- clean (0001) facet of Ru, reaction [C2H3O2]* + HfCl4 → Cl* + [C2H3O2]HfCl3* at a full inhibitor layer of acetic acid (bound by AcOH → C2H3O2* + ½ H2; 7.6 per nm²), cell footprint 1.57 nm²: r2SCAN+rVV10 (remark: not checked against measurements; a chelated product may be lower; a product has no bond to the surface, and might desorb) reaction energy with the products still adsorbed, referenced to the separated reactants -0.67 eV
- amorphous hydrogenated silicon nitride (SiN:H) with 20 atomic percent hydrogen (simulation cell Si44N62H26), reaction Si-H + H2S → Si-SH + H2 of one molecule with one Si-H bond, for one typical Si–H bond of length 1.47 Å, with Si bound to 1 H and 3 N and the departing H bound to 1 Si: rev-vdW-DF2 on r2SCAN+rVV10 geometries (remark: the same calculation in r2SCAN+rVV10 missed its lab check on reaction energies; the glass is a bond-switching model) overall reaction energy from the separated molecule and glass to the reacted glass and gaseous by-product (negative if exothermic) -0.06 eV